At the r2SCAN level, NiHg$_{2}$ (I4/mmm, no. 139) shows an average volume per atom of 18 Å3/atom.